GaGeSb [R-3m, no. 166] | PBEsol | Debye temperature Θ_D from the average sound velocity 259.7 K
AlMnNb6 [Pm-3, no. 200], chromium replacing manganese, 1 out of 4 | HSE06 | substitution energy E_sub -0.44 eV